First-principles data

* K2TaBr6 (Fm-3m, #225), +1.2% [110] uniaxial strain: PBEsol density of states within about 0.2 eV of the Fermi level 0.863 states/eV per atom, energy relative to the unstrained cell 0.251 meV/atom, uniaxial stress, positive in tension 0.216 GPa
* CeAgCd (P-62m, #189), in the unit cell of CeCuCd: HSE12s density of states within about 0.2 eV of the Fermi level 0.891 states/eV per atom